tetragonal HfZr<sub>2</sub>TiO<sub>8</sub> [P-4m2]
functional: PBEsol
calculated band gap: 2.3 eV

SnRuSr2O6 [P4/mmm]
functional: PBEsol
density of states within about 0.2 eV of the Fermi level: 0.350 states/eV per atom
spin polarisation near the Fermi level: -4.35 %
largest spin moment on one atom: 1.172 μB

rhombohedral ScNbC<sub>2</sub> [R-3m], (11-20) biaxial strain, ε = -2%
functional: PBEsol
density of states within about 0.2 eV of the Fermi level: 0.158 states/eV per atom
mean Fermi velocity: 5.257 10⁵ m/s
energy relative to the unstrained cell: 15.70 meV/atom
mean in-plane stress, positive in tension: -11.13 GPa

ε-indium monoselenide [P-6m2]
functional: r2SCAN+D3(BJ)-ATM
volume: 30 Å³ per atom

cubic Rb<sub>3</sub>Bi, +1.6% strain applied along the [110] axis
functional: LAK
calculated band gap: 0.3 eV

orthorhombic ordered Mo<sub>0.75</sub>W<sub>0.25</sub>Se<sub>2</sub> [Pmm2], (010) biaxial strain, ε = +0.75%
functional: GFN1-xTB (tight binding)
calculated smallest direct gap: 1.164 eV

Na3LiS4 [P-3m1], +2.4% biaxial strain in the (0001) plane, other dimensions held
functional: MS2
calculated smallest direct gap: 2.106 eV

Zr3CN2 [C2/m]
functional: r2SCAN
density of states within about 0.4 eV of the Fermi level: 0.266 states/eV per atom

Nb3W3Co6Ag [Cm]
functional: PET-OMat-S (machine-learned potential)
shear modulus (Hill average): 94.44 GPa
Young's modulus (Hill average): 246.2 GPa
Poisson's ratio (Hill average): 0.303
longitudinal speed of sound in a polycrystal: 5.298 km/s
transverse speed of sound in a polycrystal: 2.816 km/s
elastic Debye temperature: 390.1 K

monoclinic Fe<sub>2</sub>CoNiB<sub>2</sub> [Cm]
functional: WC
net moment: 0.9 μB per atom

monoclinic AlB<sub>4</sub>N<sub>4</sub>P [Cm]
functional: rev-vdW-DF2
calculated smallest direct gap: 1.284 eV

tetragonal Li<sub>2</sub>SnWO<sub>6</sub> [P4/m]
functional: PBEsol
calculated smallest direct gap: 2.506 eV

monoclinic Be<sub>3</sub>ZnO<sub>3</sub>S [Pm]
functional: AM05
energy of formation: -1.8 eV per atom

Ga2AlAs3 [Imm2], +2% uniaxial strain along [010]
functional: PET-OMAD-S (machine-learned potential)
lowest optical phonon at the zone centre (negative if imaginary): 72.73 cm⁻¹

hexagonal InGaSSe [P-6m2], -1% strain applied along the [1-100] axis
functional: PBE+D3
calculated smallest direct gap: 0.607 eV

tetragonal TaVS<sub>5</sub> [I4mm], external pressure of 1.5 GPa
functional: PBE
lattice constant a: 6.302 Å
lattice constant c: 10.92 Å
density: 3.004 g/cm³
mean distance to the nearest neighbour: 2.215 Å
shortest distance from Ta to its first shell of neighbours: 2.244 Å
longest distance from Ta to its first shell of neighbours: 2.344 Å

rocksalt tantalum carbide
functional: PBE
bulk modulus: 329 GPa
measured: bulk modulus = 283 GPa (rock salt, single crystal, from measured single-crystal elastic constants)

B3 aluminum phosphide
functional: PET-OMAD-S (machine-learned potential)
shear modulus (Hill average): 42.97 GPa
Young's modulus (Hill average): 109.9 GPa
elastic constant C11: 121.3 GPa
elastic constant C12: 63.67 GPa
elastic constant C44: 56.20 GPa
Poisson's ratio (Hill average): 0.279

Pb2TiSnO6 [Fm-3m], +2% uniaxial strain along [110], other dimensions held
functional: MACE-MPA-0 (machine-learned potential)
energy relative to the unstrained cell: 1.968 meV/atom
uniaxial stress, positive in tension: 3.120 GPa

tetragonal K<sub>4</sub>Cd<sub>2</sub>CS<sub>2</sub> [P4/mmm]
functional: r2SCAN
density of states within about 0.2 eV of the Fermi level: 0.457 states/eV per atom

monoclinic HfTiIr<sub>2</sub>Si<sub>4</sub> [Pm]
functional: r2SCAN
shortest distance from Hf to its first shell of neighbours: 2.461 Å
longest distance from Hf to its first shell of neighbours: 2.983 Å

orthorhombic ordered Zr<sub>0.5</sub>Ti<sub>0.5</sub>O<sub>2</sub> [Pmma], (001) biaxial strain, ε = -4.5%
functional: rigid-ion Morse (force field)
energy relative to the unstrained cell: 66.84 meV/atom
mean in-plane stress, positive in tension: -18.35 GPa

MgSnGe2O4 [I4mm], at 1.5 GPa
functional: rev-vdW-DF2
volume: 15 Å³ per atom

monoclinic ordered IrSi<sub>0.25</sub>Ge<sub>0.75</sub> [Cm], fixed Co<sub>4</sub>SiGe<sub>3</sub> cell
functional: PBEsol
mean distance to the nearest neighbour: 2.321 Å
mean distance from the Ir site to its 10 nearest neighbours: 2.462 Å